Simulation summary

formula & symmetry & functional & result \\
\hline
Mo6CaTe6 & P-6 & r²SCAN+rVV10 & volume per atom 25.3 A^3/atom \\
PuAg3I2Cl6 & C2/m & HSE06 & computed bandgap 0.00 eV \\